Relaxed structures from a DFT study of these cases:
- a Ga vacancy with added H near the interface of Si3N4 on the polar faces of Al0.25Ga0.75N
- a Ga vacancy near the interface of Si3N4 on the polar faces of Al0.25Ga0.75N

They can include metastable forms and reference structures, such as a clean host or a free molecule. Learned potentials proposed many of the starting structures, and made any amorphous part.

A periodic cell (Al20Ga54H22N146Si50, charge -2), relaxed in r2SCAN:
292
Lattice="11.4786 0 0 -0.4415 11.4701 0 -0.3003 -0.2072 23.7841" pbc="T T T"
H 7.264 10.337 0.008
N 10.198 1.2 0.467
N 0.043 6.63 0.531
N 9.173 4.407 0.672
N 6.989 1.98 0.768
N 3.832 2.715 0.829
N 0.751 3.521 0.831
N 6.091 5.025 0.762
N 2.127 8.899 0.82
N 10.562 9.682 0.802
N 4.305 11.08 0.771
N 1.637 0.417 0.916
N 3.105 5.804 0.913
N 8.302 7.37 0.904
N 5.241 8.041 0.892
N 7.467 10.428 0.992
Ga 8.738 2.499 1.249
Ga 10.14 7.86 1.327
Al 9.25 10.967 1.31
Ga 6.536 0.282 1.429
Ga 3.355 0.893 1.438
Al 0.408 1.677 1.351
Ga 5.689 3.187 1.402
Ga 10.951 4.87 1.399
Ga 7.836 5.573 1.443
Al 4.761 6.269 1.445
Ga 1.797 7.048 1.367
Al 0.841 10.19 1.401
Ga 2.582 4.103 1.456
Ga 6.984 8.635 1.528
Ga 3.901 9.331 1.49
N 8.789 2.517 3.246
N 9.229 10.938 3.218
N 0.36 1.757 3.255
N 10.965 4.843 3.299
N 1.742 7.112 3.346
N 10.105 7.841 3.271
N 0.867 10.078 3.299
N 6.525 0.21 3.367
N 3.492 0.956 3.372
N 5.663 3.321 3.351
N 2.578 4.061 3.396
N 7.824 5.544 3.355
N 4.823 6.33 3.359
N 6.943 8.617 3.427
N 3.899 9.323 3.406
Ga 1.684 0.444 3.931
Ga 10.102 1.242 3.94
Ga 6.998 2.015 3.944
Al 3.042 5.833 3.936
Ga 10.557 9.646 3.933
Ga 3.901 2.754 3.996
Ga 0.806 3.518 3.972
Ga 9.204 4.291 3.96
Al 6.088 5.059 3.977
Ga -0.027 6.609 3.988
Ga 8.33 7.346 3.968
Al 5.216 8.082 4.014
Al 2.137 8.857 3.996
Ga 7.455 10.433 3.968
Ga 4.34 11.144 4.043
N 3.003 5.845 5.848
N 1.694 0.471 5.871
N 10.1 1.231 5.882
N 6.991 1.959 5.904
N 3.898 2.752 5.928
N 0.778 3.547 5.917
N 9.257 4.304 5.899
N 6.107 5.044 5.854
N -0.013 6.551 5.909
N 8.319 7.359 5.877
N 5.191 8.133 5.885
N 2.172 8.844 5.874
N 10.544 9.647 5.861
N 7.422 10.456 5.908
N 4.368 11.131 5.985
Al 6.549 0.21 6.54
Ga 8.771 2.501 6.524
Ga 5.671 3.264 6.544
Ga 2.572 4.056 6.534
Al 10.991 4.816 6.537
Ga 7.878 5.571 6.512
Ga 4.777 6.326 6.527
Al 1.719 7.105 6.498
Ga 6.982 8.638 6.511
Al 3.883 9.362 6.543
Ga 9.228 10.902 6.514
Ga 3.442 0.963 6.586
Ga 0.394 1.734 6.566
Ga 10.111 7.864 6.557
Ga 0.836 10.145 6.612
N 6.548 0.215 8.438
N 11.01 4.777 8.424
N 7.808 5.531 8.435
N 1.728 7.105 8.38
N 10.055 7.785 8.4
N 6.95 8.617 8.447
N 3.95 9.321 8.422
N 3.452 1.041 8.538
N 0.435 1.707 8.53
N 8.772 2.495 8.459
N 5.641 3.288 8.497
N 2.623 4.02 8.489
N 4.829 6.318 8.48
N 0.992 10.256 8.466
N 9.174 10.954 8.452
H 9.875 10.273 8.779
Ga 9.211 4.323 9.024
Ga -0.071 6.665 9.02
Ga 8.357 7.363 9.013
Al 5.231 8.095 9.037
Ga 10.121 1.237 9.124
Ga 6.993 1.997 9.095
Al 3.91 2.776 9.111
Ga 0.847 3.524 9.132
Al 6.109 5.037 9.055
Ga 3.008 5.841 9.092
Ga 2.1 8.903 9.107
Ga 7.428 10.389 9.094
Ga 4.302 11.131 9.056
Al 1.727 0.427 9.166
N 6.135 5.022 10.947
N 8.356 7.403 10.933
N 5.22 8.102 10.927
N 3.918 2.794 11.018
N 9.197 4.325 10.954
N 2.966 5.864 11.045
N -0.018 6.677 10.954
N 7.452 10.424 11.048
N 4.276 11.065 11.009
N 1.725 0.5 11.122
N 10.081 1.323 11.058
N 7.046 1.99 11.07
N 0.823 3.52 11.133
N 2.18 8.833 11.094
Ga 10.969 4.906 11.508
N 10.574 9.832 11.509
Ga 6.489 0.165 11.587
Al 8.797 2.589 11.581
Ga 5.691 3.256 11.634
Ga 7.878 5.647 11.574
Ga 4.786 6.29 11.554
Ga 10.123 8.007 11.579
Ga 7.002 8.609 11.567
Al 3.922 9.278 11.602
Ga 3.507 0.992 11.68
Al 0.364 1.728 11.655
Al 1.662 7.106 11.672
Ga 2.599 4.083 11.777
Ga 9.183 11.025 11.759
Ga 0.908 10.147 11.858
H 0.233 1.57 13.239
H 3.926 1.201 13.321
N 6.085 -0.031 13.413
N 8.928 2.945 13.396
N 10.795 5.188 13.452
N 8.054 5.758 13.504
N 4.996 6.116 13.459
N 9.983 7.771 13.506
N 6.982 8.278 13.461
N 1.396 7.158 13.56
N 4.066 8.688 13.569
N 5.572 3.168 13.713
N 2.946 4.271 13.664
N 8.984 0.033 13.843
H -0.018 4.514 13.85
Si 9.143 4.565 13.927
H 4.268 9.628 13.949
N 1.635 9.85 13.86
H 6.54 3.398 13.96
Si 8.398 7.401 14.001
Si 5.49 7.621 14.041
Si -0.217 6.833 14.108
Si 4.554 4.658 14.201
H 0.433 2.652 14.292
Si 2.389 8.351 14.323
H 9.294 10.986 14.342
Si 5.506 1.319 14.375
Si 6.931 11.205 14.498
Si 8.792 1.726 14.577
N 0.547 3.376 15.021
N 7.19 1.403 15.133
Si 2.167 3.891 15.12
Si 0.901 10.598 15.121
N 1.505 0.806 15.387
N 10.669 10.637 15.545
N 9.199 4.328 15.603
N 3.362 2.726 15.712
N 8.459 7.851 15.722
N 4.623 0.436 15.771
N 10.064 1.838 15.787
N 5.685 7.649 15.762
N 6.573 10.178 15.796
N 4.705 4.827 15.943
N -0.38 6.785 15.877
Si 10.604 3.455 16.027
N 2.804 8.036 16.027
Si -0.125 0.804 16.127
Si 3.006 1.165 16.149
H 9.05 5.131 16.198
N 1.949 5.242 16.258
Si 7.031 8.589 16.288
Si 9.806 7.583 16.743
Si 4.535 3.334 16.83
Si 4.37 7.923 16.755
N 1.286 10.036 16.781
Si 5.25 10.858 16.77
H 6.39 2.03 16.888
Si 0.497 5.748 17.004
Si 3.446 5.387 17.052
Si -0.367 10.201 17.161
N 4.245 9.566 17.407
N 11.064 4.205 17.473
Si 2.508 9.158 17.455
N 5.691 2.35 17.571
H 6.808 6.046 17.692
N 2.584 1.348 17.8
N 10.302 8.913 17.801
N -0.16 0.318 17.867
N 9.397 6.437 17.946
N 6.854 0.117 18.032
N 4.06 6.69 17.959
N 7.082 8.763 18.01
N 3.498 3.997 18.057
H 2.006 0.621 18.194
H 8.76 2.132 18.466
N 0.606 6.737 18.451
Si 7.927 5.993 18.645
Si 7.368 10.354 18.732
Si 2.663 2.732 18.791
Si 10.056 3.883 18.906
Si 5.923 1.274 18.998
N 9.628 2.202 18.993
N 8.348 4.427 19.193
Si 10.565 6.509 19.225
N 2.108 8.839 19.201
Si 10.353 0.682 19.279
N 8.972 10.665 19.37
Si 10.109 9.292 19.498
Si 6.498 8.123 19.57
Si 4.272 6.274 19.675
N 4.976 -0.057 19.809
N 1.283 3.025 19.818
Si 1.604 7.261 19.799
N 10.919 4.974 19.936
N 3.788 2.311 19.996
N 5.423 4.903 20.02
N 2.563 5.854 20.136
N 7.496 6.861 20.102
N 4.892 7.92 20.131
N 6.389 2.478 20.223
N 9.902 7.768 20.176
N 6.633 9.753 20.172
Si 7.105 4.044 20.29
N 2.138 0.314 20.37
Si 1.716 10.059 20.437
Si 1.115 4.649 20.467
N -0.03 9.885 20.458
Si 3.77 0.746 20.65
Si 4.888 3.371 20.609
Si 4.779 9.74 20.655
Si 1.122 1.595 20.907
N 10.983 0.933 21
H -0.389 10.701 20.971
Si 8.693 7.371 21.321
N 0.706 7.366 21.421
H 0.165 8.23 21.379
N 3.138 9.877 21.532
Si 7.259 10.094 21.769
N 8.364 0.283 22.014
N 7.347 4.316 22.03
N 0.77 4.827 22.18
N 9.543 6.027 22.214
N 8.205 8.747 22.169
N 4.071 0.943 22.328
N 4.508 3.647 22.267
N 5.529 10.151 22.258
H 7.564 0.82 22.372
Si 9.805 1.256 22.378
N 1.667 2.298 22.389
N 10.107 3.035 22.373
H 5.478 6.137 22.388
Si -0.164 6.24 22.504
Si 8.956 4.402 22.687
Si 5.765 4.747 22.797
Si 4.049 10.83 22.811
Si 3.422 2.413 22.896
Si 0.369 3.349 22.896
H 1.907 8.67 23.584
H 10.207 9.452 23.562
H 7.945 7.317 23.678
H 4.964 7.889 23.655

A periodic cell (Al20Ga54H22N146Si50, charge -1, net moment 1 μB), relaxed in r2SCAN:
292
Lattice="11.4786 0 0 -0.4415 11.4701 0 -0.3003 -0.2072 23.7841" pbc="T T T"
H 7.264 10.329 0.011
N 10.196 1.2 0.468
N 0.042 6.63 0.532
N 9.173 4.408 0.674
N 6.988 1.98 0.771
N 3.831 2.715 0.832
N 0.75 3.521 0.833
N 6.089 5.025 0.765
N 2.125 8.898 0.826
N 10.561 9.681 0.807
N 4.303 11.08 0.772
N 1.635 0.416 0.921
N 3.102 5.803 0.922
N 8.301 7.37 0.907
N 5.239 8.041 0.897
N 7.466 10.425 0.995
Ga 8.737 2.498 1.247
Ga 10.139 7.859 1.328
Al 9.249 10.966 1.311
Ga 6.534 0.28 1.428
Ga 3.354 0.892 1.439
Al 0.407 1.676 1.351
Ga 5.688 3.186 1.402
Ga 10.951 4.87 1.399
Ga 7.835 5.572 1.445
Al 4.759 6.269 1.447
Ga 1.794 7.048 1.371
Al 0.839 10.189 1.404
Ga 2.58 4.1 1.458
Ga 6.982 8.632 1.531
Ga 3.898 9.33 1.493
N 8.787 2.514 3.248
N 9.226 10.935 3.223
N 0.359 1.752 3.26
N 10.963 4.84 3.304
N 10.102 7.838 3.277
N 0.862 10.075 3.306
N 6.522 0.207 3.368
N 3.488 0.952 3.378
N 5.66 3.317 3.354
N 2.575 4.056 3.399
N 7.823 5.542 3.359
N 4.821 6.327 3.364
N 1.738 7.11 3.355
N 6.941 8.612 3.433
N 3.895 9.32 3.412
Ga 1.681 0.439 3.933
Ga 10.1 1.24 3.938
Ga 6.996 2.011 3.941
Al 3.039 5.829 3.932
Ga 10.553 9.642 3.934
Ga 3.899 2.75 3.994
Ga 0.804 3.514 3.97
Ga 9.202 4.286 3.956
Al 6.085 5.055 3.974
Ga -0.031 6.607 3.99
Ga 8.329 7.342 3.97
Al 5.212 8.078 4.013
Al 2.132 8.855 3.999
Ga 7.451 10.43 3.963
Ga 4.338 11.141 4.042
N 3 5.84 5.849
N 1.689 0.46 5.883
N 10.098 1.226 5.885
N 6.989 1.953 5.907
N 3.895 2.745 5.931
N 0.776 3.538 5.919
N 9.254 4.296 5.901
N 6.103 5.037 5.854
N -0.019 6.547 5.919
N 8.319 7.354 5.886
N 5.186 8.127 5.888
N 2.164 8.844 5.884
N 10.538 9.642 5.868
N 7.416 10.452 5.909
N 4.364 11.126 5.99
Al 6.545 0.205 6.537
Ga 8.768 2.495 6.52
Ga 5.668 3.256 6.538
Ga 2.569 4.05 6.528
Al 10.989 4.806 6.53
Ga 7.873 5.561 6.502
Ga 4.773 6.318 6.52
Al 1.717 7.099 6.494
Ga 6.977 8.635 6.503
Al 3.879 9.358 6.538
Ga 9.219 10.9 6.504
Ga 3.439 0.957 6.581
Ga 0.391 1.728 6.565
Ga 10.108 7.863 6.563
Ga 0.823 10.137 6.619
N 6.546 0.205 8.442
N 11.009 4.765 8.422
N 7.806 5.518 8.431
N 1.729 7.097 8.381
N 10.057 7.792 8.422
N 6.944 8.612 8.446
N 3.939 9.315 8.424
N 3.442 1.026 8.542
N 0.432 1.695 8.54
N 8.772 2.483 8.463
N 5.637 3.276 8.497
N 2.62 4.01 8.489
N 4.827 6.308 8.478
N 0.955 10.237 8.495
N 9.171 10.942 8.452
H 9.875 10.248 8.739
Ga 9.21 4.313 9.014
Al 6.105 5.025 9.047
Ga -0.067 6.644 8.996
Ga 8.343 7.347 8.986
Al 5.225 8.084 9.025
Ga 10.117 1.223 9.118
Ga 6.99 1.99 9.089
Al 3.906 2.764 9.105
Ga 0.848 3.512 9.127
Ga 3.01 5.829 9.085
Ga 2.099 8.892 9.104
Ga 7.426 10.381 9.087
Ga 4.3 11.124 9.051
Al 1.723 0.417 9.169
N 9.203 4.319 10.948
N 6.135 5.01 10.946
N -0.004 6.656 10.939
N 8.344 7.39 10.913
N 5.221 8.089 10.918
N 3.914 2.781 11.014
N 2.969 5.853 11.041
N 4.272 11.054 11.008
N 1.712 0.468 11.135
N 10.079 1.292 11.066
N 7.048 1.983 11.069
N 0.825 3.501 11.138
N 2.182 8.824 11.101
N 7.454 10.416 11.054
Ga 10.977 4.883 11.505
Ga 10.106 7.907 11.523
Ga 6.476 0.164 11.581
Al 8.795 2.589 11.573
Ga 5.686 3.244 11.631
Ga 7.872 5.631 11.566
Ga 4.788 6.279 11.551
Ga 6.993 8.6 11.555
Al 3.934 9.267 11.593
Ga 3.508 0.986 11.687
Al 0.363 1.714 11.664
Al 1.674 7.092 11.667
N 10.565 9.793 11.707
Ga 2.604 4.073 11.778
Ga 1.005 10.145 11.942
Ga 9.103 11.072 11.851
H 0.217 1.538 13.244
H 3.894 1.186 13.311
N 6.092 -0.015 13.413
N 8.937 2.957 13.386
N 10.801 5.212 13.445
N 6.981 8.293 13.449
N 8.084 5.787 13.492
N 5.01 6.117 13.455
N 9.995 7.81 13.458
N 1.403 7.173 13.551
N 4.071 8.694 13.562
N 5.572 3.164 13.715
N 2.95 4.282 13.659
N 9.002 0.027 13.838
H -0.009 4.545 13.859
Si 9.154 4.579 13.924
H 4.278 9.633 13.942
N 1.635 9.856 13.862
H 6.542 3.397 13.955
Si 8.396 7.432 13.991
Si 5.495 7.625 14.04
Si -0.202 6.852 14.101
Si 4.556 4.663 14.204
H 0.435 2.659 14.288
Si 2.405 8.35 14.326
Si 5.523 1.332 14.389
H 9.306 10.999 14.377
Si 6.933 11.211 14.499
Si 8.801 1.749 14.579
N 0.547 3.391 15.006
N 7.21 1.408 15.131
Si 2.17 3.901 15.117
Si 0.906 10.611 15.131
N 1.513 0.816 15.385
N 10.673 10.647 15.539
N 9.202 4.333 15.595
N 3.366 2.737 15.707
N 8.472 7.879 15.702
N 4.633 0.449 15.768
N 10.075 1.846 15.777
N 5.693 7.659 15.757
N 6.58 10.188 15.794
N 4.706 4.838 15.942
N -0.382 6.805 15.861
Si 10.611 3.465 16.023
N 2.811 8.045 16.019
Si -0.117 0.815 16.133
Si 3.014 1.179 16.149
H 9.044 5.128 16.199
N 1.948 5.256 16.247
Si 7.037 8.6 16.289
Si 9.807 7.596 16.742
Si 4.536 3.346 16.833
Si 4.377 7.93 16.754
N 1.287 10.035 16.773
Si 5.256 10.869 16.777
H 6.4 2.05 16.9
Si 0.497 5.76 16.999
Si 3.444 5.397 17.051
Si -0.367 10.208 17.162
N 4.247 9.575 17.399
N 11.067 4.217 17.465
Si 2.512 9.165 17.459
N 5.691 2.362 17.572
H 6.81 6.051 17.685
N 2.587 1.357 17.796
N 10.299 8.922 17.797
N -0.155 0.326 17.864
N 9.396 6.443 17.934
N 6.853 0.126 18.031
N 4.059 6.7 17.954
N 7.087 8.771 18.006
N 3.493 4.007 18.052
H 2.024 0.623 18.198
N 0.605 6.751 18.439
H 8.746 2.143 18.494
Si 7.926 5.998 18.641
Si 7.369 10.364 18.733
Si 2.666 2.739 18.793
Si 10.058 3.891 18.904
Si 5.917 1.283 19.004
N 9.636 2.211 18.984
N 8.351 4.434 19.189
Si 10.565 6.516 19.22
N 2.108 8.847 19.196
Si 10.356 0.69 19.281
N 8.975 10.675 19.364
Si 10.107 9.299 19.499
Si 6.5 8.129 19.57
Si 4.273 6.28 19.675
N 4.976 -0.054 19.807
N 1.287 3.03 19.818
Si 1.602 7.268 19.796
N 10.925 4.983 19.928
N 3.8 2.312 19.986
N 5.422 4.908 20.016
N 2.562 5.86 20.128
N 7.497 6.865 20.096
N 4.893 7.926 20.126
N 6.395 2.484 20.224
N 9.899 7.772 20.17
N 6.636 9.758 20.171
Si 7.107 4.052 20.291
N 2.139 0.321 20.366
Si 1.717 10.065 20.437
Si 1.118 4.655 20.468
N -0.03 9.891 20.454
Si 4.891 3.376 20.611
Si 3.771 0.749 20.65
Si 4.78 9.743 20.656
Si 1.124 1.599 20.908
N 10.984 0.938 20.998
H -0.388 10.707 20.967
Si 8.694 7.374 21.32
N 0.703 7.369 21.414
H 0.163 8.234 21.374
N 3.137 9.881 21.529
Si 7.259 10.098 21.77
N 8.364 0.287 22.012
N 7.347 4.324 22.03
N 0.77 4.83 22.179
N 9.544 6.03 22.211
N 8.206 8.75 22.167
N 4.071 0.946 22.328
N 4.507 3.65 22.267
N 5.529 10.153 22.257
H 7.564 0.825 22.366
Si 9.804 1.258 22.38
N 1.668 2.301 22.39
N 10.107 3.038 22.373
H 5.474 6.14 22.391
Si -0.164 6.243 22.504
Si 8.956 4.405 22.688
Si 5.764 4.751 22.8
Si 4.048 10.832 22.812
Si 3.422 2.415 22.899
Si 0.369 3.352 22.897
H 1.903 8.67 23.59
H 10.207 9.452 23.567
H 7.943 7.314 23.681
H 4.962 7.889 23.661

A periodic cell (Al20Ga54H22N146Si50, charge -1, net moment 1 μB), relaxed in r2SCAN:
292
Lattice="11.4786 0 0 -0.4415 11.4701 0 -0.3003 -0.2072 23.7841" pbc="T T T"
H 7.265 10.321 0.01
N 10.197 1.199 0.465
N 0.042 6.629 0.535
N 9.173 4.406 0.674
N 6.989 1.978 0.767
N 3.832 2.713 0.832
N 0.751 3.519 0.833
N 6.09 5.023 0.765
N 2.126 8.896 0.826
N 10.562 9.679 0.806
N 4.302 11.079 0.771
N 1.636 0.414 0.917
N 3.103 5.801 0.924
N 8.303 7.367 0.91
N 5.241 8.039 0.897
N 7.467 10.423 0.993
Ga 8.737 2.495 1.247
Ga 10.14 7.858 1.33
Al 9.249 10.964 1.309
Ga 6.536 0.278 1.426
Ga 3.354 0.891 1.439
Al 0.407 1.673 1.351
Ga 5.689 3.182 1.402
Ga 10.951 4.867 1.399
Ga 7.835 5.569 1.445
Al 4.761 6.267 1.447
Ga 1.796 7.047 1.369
Al 0.84 10.188 1.403
Ga 2.581 4.098 1.458
Ga 6.984 8.631 1.532
Ga 3.9 9.329 1.491
N 8.789 2.51 3.245
N 9.227 10.935 3.217
N 0.36 1.749 3.257
N 10.965 4.837 3.304
N 10.103 7.838 3.282
N 0.863 10.074 3.305
N 6.524 0.205 3.364
N 3.489 0.95 3.377
N 5.662 3.315 3.354
N 2.576 4.053 3.4
N 7.824 5.539 3.361
N 4.823 6.324 3.364
N 1.74 7.108 3.355
N 6.944 8.61 3.433
N 3.897 9.319 3.409
Ga 1.682 0.438 3.934
Ga 10.1 1.234 3.945
Ga 6.999 2.006 3.943
Al 3.042 5.826 3.929
Ga 10.551 9.654 3.934
Ga 3.901 2.746 3.994
Ga 0.805 3.506 3.969
Ga 9.202 4.278 3.954
Al 6.086 5.051 3.974
Ga -0.027 6.602 3.979
Ga 8.326 7.34 3.964
Al 5.214 8.078 4.011
Al 2.135 8.856 3.997
Ga 7.457 10.432 3.971
Ga 4.342 11.141 4.041
N 3.002 5.837 5.847
N 1.688 0.458 5.883
N 10.101 1.222 5.881
N 6.99 1.951 5.906
N 3.896 2.744 5.931
N 0.778 3.536 5.919
N 9.255 4.293 5.899
N 6.106 5.036 5.855
N -0.021 6.545 5.921
N 8.325 7.351 5.89
N 5.189 8.125 5.886
N 2.167 8.841 5.881
N 10.537 9.647 5.868
N 7.414 10.448 5.903
N 4.363 11.126 5.986
Al 6.548 0.202 6.544
Ga 8.773 2.481 6.53
Ga 5.67 3.251 6.539
Ga 2.571 4.046 6.526
Al 10.988 4.795 6.518
Ga 7.875 5.551 6.492
Ga 4.777 6.32 6.518
Al 1.727 7.1 6.487
Ga 10.114 7.867 6.466
Ga 6.975 8.649 6.501
Al 3.883 9.361 6.534
Ga 3.438 0.954 6.583
Ga 0.382 1.721 6.569
Ga 0.826 10.139 6.618
Ga 9.214 10.904 6.596
N 6.508 0.218 8.444
N 11.001 4.795 8.416
N 7.831 5.556 8.429
N 1.742 7.097 8.377
N 10.082 7.81 8.395
N 6.945 8.627 8.444
N 3.947 9.318 8.42
N 3.422 1.027 8.541
N 0.419 1.698 8.539
N 8.767 2.513 8.467
N 5.637 3.291 8.496
N 2.615 4.014 8.487
N 4.835 6.315 8.477
N 0.961 10.21 8.494
N 9.144 10.943 8.469
H 10.296 8.774 8.686
Ga 9.207 4.309 9.021
Al 6.115 5.035 9.043
Ga -0.007 6.602 9.01
Ga 8.293 7.366 8.997
Al 5.231 8.096 9.025
Ga 10.092 1.154 9.102
Ga 6.992 1.989 9.082
Al 3.903 2.764 9.1
Ga 0.842 3.503 9.122
Ga 3.027 5.823 9.084
Ga 2.128 8.896 9.105
Ga 7.464 10.424 9.073
Ga 4.291 11.135 9.052
Al 1.699 0.406 9.162
N 6.142 5.019 10.941
N -0.007 6.667 10.938
N 8.359 7.405 10.91
N 5.225 8.094 10.919
N 3.913 2.787 11.009
N 9.204 4.33 10.952
N 2.97 5.856 11.04
N 4.264 11.058 11.009
N 1.705 0.469 11.129
N 10.076 1.302 11.065
N 7.045 1.989 11.066
N 0.823 3.509 11.131
N 2.187 8.824 11.102
N 7.44 10.423 11.059
Ga 10.977 4.882 11.512
Ga 6.47 0.17 11.578
Al 8.795 2.589 11.568
Ga 5.687 3.247 11.625
Ga 7.875 5.638 11.569
Ga 4.792 6.284 11.55
Ga 10.108 7.91 11.566
Ga 6.993 8.618 11.557
Al 3.938 9.274 11.597
Ga 3.502 0.99 11.683
Al 0.355 1.717 11.655
Al 1.681 7.096 11.672
N 10.567 9.794 11.703
Ga 2.604 4.073 11.776
Ga 9.1 11.077 11.815
Ga 1.008 10.152 11.937
H 0.229 1.554 13.239
H 3.882 1.191 13.309
N 6.084 -0.013 13.413
N 8.935 2.96 13.384
N 10.803 5.214 13.447
N 6.983 8.29 13.449
N 8.085 5.789 13.492
N 5.01 6.118 13.454
N 9.996 7.809 13.48
N 1.403 7.173 13.553
N 4.072 8.695 13.563
N 5.569 3.168 13.712
N 2.946 4.285 13.658
N 8.996 0.031 13.833
H -0.009 4.543 13.862
Si 9.153 4.578 13.925
H 4.28 9.634 13.943
N 1.633 9.857 13.861
H 6.539 3.4 13.951
Si 8.394 7.431 14.001
Si 5.495 7.625 14.04
Si -0.199 6.849 14.113
Si 4.554 4.664 14.202
H 0.434 2.661 14.286
Si 2.405 8.353 14.327
Si 5.52 1.334 14.388
H 9.3 10.999 14.364
Si 6.93 11.214 14.495
Si 8.8 1.747 14.574
N 0.545 3.392 15.006
N 7.207 1.411 15.127
Si 2.168 3.902 15.117
Si 0.904 10.613 15.13
N 1.51 0.817 15.384
N 10.672 10.646 15.539
N 9.202 4.337 15.595
N 3.364 2.739 15.706
N 8.47 7.878 15.709
N 4.63 0.451 15.769
N 10.072 1.847 15.775
N 5.693 7.66 15.757
N 6.578 10.19 15.791
N 4.705 4.839 15.94
N -0.382 6.803 15.868
Si 10.609 3.464 16.024
N 2.81 8.046 16.02
Si -0.12 0.814 16.131
Si 3.011 1.18 16.148
H 9.046 5.132 16.2
N 1.947 5.257 16.248
Si 7.035 8.603 16.291
Si 9.806 7.597 16.747
Si 4.535 3.347 16.831
Si 4.377 7.931 16.754
N 1.287 10.036 16.773
Si 5.255 10.871 16.775
H 6.4 2.051 16.899
Si 0.497 5.757 17.004
Si 3.443 5.398 17.05
Si -0.367 10.209 17.162
N 4.247 9.576 17.399
N 11.066 4.215 17.467
Si 2.511 9.166 17.46
N 5.69 2.363 17.571
H 6.81 6.052 17.686
N 2.584 1.359 17.795
N 10.3 8.923 17.799
N -0.157 0.326 17.863
N 9.396 6.444 17.939
N 6.852 0.127 18.03
N 4.059 6.701 17.954
N 7.086 8.773 18.007
N 3.492 4.008 18.051
H 2.019 0.627 18.197
N 0.605 6.75 18.443
H 8.746 2.143 18.491
Si 7.926 5.998 18.643
Si 7.368 10.366 18.734
Si 2.665 2.741 18.792
Si 10.057 3.891 18.906
Si 5.916 1.284 19.003
N 9.634 2.211 18.985
N 8.35 4.434 19.191
Si 10.565 6.516 19.224
N 2.107 8.848 19.196
Si 10.355 0.691 19.281
N 8.974 10.675 19.365
Si 10.107 9.3 19.501
Si 6.499 8.131 19.57
Si 4.273 6.281 19.675
N 4.974 -0.054 19.806
N 1.287 3.032 19.819
Si 1.603 7.269 19.798
N 10.924 4.982 19.931
N 3.8 2.313 19.985
N 5.422 4.908 20.017
N 2.562 5.861 20.13
N 7.496 6.866 20.098
N 4.892 7.928 20.126
N 6.394 2.485 20.223
N 9.899 7.773 20.172
N 6.635 9.76 20.171
Si 7.107 4.052 20.292
N 2.138 0.322 20.364
Si 1.716 10.066 20.437
Si 1.118 4.656 20.469
N -0.03 9.892 20.456
Si 3.77 0.749 20.649
Si 4.89 3.376 20.611
Si 4.779 9.745 20.655
Si 1.123 1.6 20.907
N 10.984 0.938 20.997
H -0.389 10.709 20.968
Si 8.692 7.376 21.322
N 0.703 7.37 21.416
H 0.163 8.235 21.377
N 3.136 9.882 21.528
Si 7.257 10.1 21.77
N 8.363 0.288 22.01
N 7.347 4.323 22.03
N 0.77 4.831 22.18
N 9.544 6.031 22.213
N 8.203 8.751 22.168
N 4.071 0.946 22.326
N 4.507 3.65 22.267
N 5.527 10.155 22.256
H 7.563 0.828 22.364
Si 9.804 1.259 22.379
N 1.668 2.302 22.389
N 10.107 3.039 22.373
H 5.474 6.139 22.392
Si -0.165 6.243 22.505
Si 8.956 4.405 22.688
Si 5.764 4.75 22.8
Si 4.047 10.833 22.811
Si 3.422 2.415 22.898
Si 0.369 3.352 22.897
H 1.904 8.668 23.589
H 10.208 9.447 23.566
H 7.946 7.312 23.683
H 4.965 7.887 23.66
